{"compound": "SrThBr₆", "space_group": "C2/m", "system": "on the lattice of CaThBr6", "method": "optB86b-vdW", "computed Eg (direct) [eV]": 3.927}
{"compound": "ordered InP₀.₂As₀.₈", "space_group": "I-4m2", "method": "r²SCANh", "computed Eg (direct) [eV]": 0.635}
{"compound": "Sr2Ca2Bi2S", "space_group": "I4/mmm", "system": "-1.5% uniaxial strain along [001]", "method": "evGW0@r²SCAN", "computed Eg (direct) [eV]": 1.419}
{"compound": "PbSiN2", "space_group": "I-42d", "method": "HSE06 hybrid DFT", "computed Eg (direct) [eV]": 1.550}
{"compound": "BaTiAs₂O₈", "space_group": "C2/m", "method": "HSE12+SOC", "computed Eg (direct) [eV]": 5.012}
{"compound": "C₅Si₃", "space_group": "Cm", "method": "MS0", "computed Eg (direct) [eV]": 2.385}
{"compound": "CaMg₂S₃", "space_group": "P-3m1", "method": "WC", "computed Eg (direct) [eV]": 3.285}
{"compound": "InTaO4", "space_group": "Cmmm", "system": "-1% uniaxial strain along [100]", "method": "DD-RSH-CAM", "computed Eg (direct) [eV]": 5.099}